| crystal | space group | system | measured | functional | remark | formation energy [eV/atom] |
|---|---|---|---|---|---|---|
| LaPt2SbAs | P4/nmm | - | - | PET-OMat-S (machine-learned potential) | - | -0.9 |
| TaNb5P6 | R3 | - | - | PET-OMat-S (machine-learned potential) | - | -0.1 |
| InCu2 | C2/m | - | InCu2 (η, P63/mmc): formation enthalpy -24 kJ/mol | DFT-PBEsol | - | 0.1 |
| MoHfS3Te | P3m1 | - | - | r2SCAN+rVV10 | - | -1.0 |
| lead metaantimonate (PbSb2O6) | P-31m | - | - | DFT-PBEsol | - | -1.5 |
| IrTiSr2O6 | C2/m | - | - | r2SCAN+D3(BJ) | - | -2.7 |
| MgGeO3 | R3 | R3 order with 88% unlike pairs | MgGeO3 (phase not stated): formation enthalpy -1208.3 kJ/mol (298 K) | DFT-r2SCAN | - | -2.3 |
| Sn2Ge13Si | P3m1 | - | - | r2SCAN+rVV10 | doubtful: it includes the strain energy of another functional's geometry | 0.1 |
| PtTaSe3Te | Cm | - | - | r2SCAN+D3(BJ) | - | -0.5 |
| CoMn5 | Amm2 | - | - | RPA@r2SCAN | - | 0.0 |
| AsGaO2S | P4mm | - | - | DFT-r2SCAN | - | -1.1 |
| KIF | I4/mmm | - | - | DFT-HSE06 | - | -1.9 |